Computed values

Task: estimate the LDA result for a sulfur atom occupying a bromine lattice site (SBr) (site 4 of 12) in ordered Na$_{0.5}$Li$_{0.5}$NbBr$_6$ (No. 7) (site fraction 1/24).
Answer: total spin moment m$_s$ of the cell 1 μB and maximum local spin moment 0.403 μB

Q: What does PBEsol give for a (11$\bar{2}$0) thin film of HfSiC$_2$ (thickness ≈ 10 Å, indices referred to the ordered cell)?
A: The valence band maximum below the vacuum level is 3.78 eV.

Task: estimate the PBE+D3(BJ) result for a gallium atom occupying a tin lattice site (GaSn) (next to 5 S and 1 Se) in SnSSe (No. 1) (site fraction 1/8).
Answer: unit-cell edge length a 3.750 angstrom, unit cell dimension b 6.509 angstrom, c 11.84 angstrom, average distance from the dopant site to its 6 nearest neighbors 2.543 angstrom and ΔV/V (per-atom volumes) -4.196 %

Task: estimate the PBEsol result for the (010) surface of Au2Ag (Immm) (8.2 Å film).
Answer: surface formation energy 1.17 J/m2